DFT results

r2SCAN gives rhombohedral InTaBr₃ (R3̄) a B_0 of 18 GPa.
r2SCAN+rVV10 gives monoclinic ordered Sn₀.₅Ge₀.₅S (P2₁/c) a B_0 of 33 GPa.
PBEsol predicts that hexagonal MgTi₂C (P6₃/mmc) has a B_0 of 102 GPa.
r2SCAN+rVV10 gives Ba2CaBi2 (Pnma) a B_0 of 25 GPa.